Calculations on Pt6Zr2B [#225] with DFT-HSE06 yield a density of states within about 0.2 eV of the Fermi level of 0.678 states/eV per atom.
With DFT-HSE06, we obtain for BiSbOTe2 [#36] (remark: doubtful: it includes the strain energy of another functional's geometry) a formation energy of -0.35 eV per atom.
With EAM (force field), we obtain for AlAg6Ti [#25] a bulk modulus of 102 GPa.
Calculations on PbZnO3 [#155] with DFT-r2SCAN yield a bulk modulus of 152 GPa.